With DFT (PBEsol), we obtain for MgLaY (I4mm) an elastic constant C13 of 34.95 GPa, an elastic constant C33 of 41.40 GPa, an elastic constant C44 of 38.33 GPa, a Poisson's ratio (Hill average) of 0.283, a longitudinal speed of sound in a polycrystal of 3.677 km/s and a transverse speed of sound in a polycrystal of 2.023 km/s.
With DFT (PBEsol), we obtain for CuPt<sub>2</sub>W (#123) an elastic constant C13 of 206.0 GPa, an elastic constant C33 of 335.7 GPa, an elastic constant C44 of 146.5 GPa, a Poisson's ratio (Hill average) of 0.298, a longitudinal speed of sound in a polycrystal of 4.747 km/s and a transverse speed of sound in a polycrystal of 2.544 km/s.
Calculations on FePd4 (I4/m) with DFT (PBEsol) yield an elastic constant C13 of 173.7 GPa, an elastic constant C33 of 247.7 GPa, an elastic constant C44 of 104.1 GPa, a highest zone-centre vibration of the computed cell of 217.5 cm⁻¹, a largest spin moment on one atom of 3.301 μB and a Poisson's ratio (Hill average) of 0.341.
Calculations on Sn<sub>2</sub>FeY<sub>6</sub> (#189) with DFT (PBEsol) yield an elastic constant C13 of 47.59 GPa, an elastic constant C33 of 72.04 GPa, an elastic constant C44 of 43.95 GPa, a largest spin moment on one atom of 1.464 μB, a Poisson's ratio (Hill average) of 0.268 and a longitudinal speed of sound in a polycrystal of 4.186 km/s.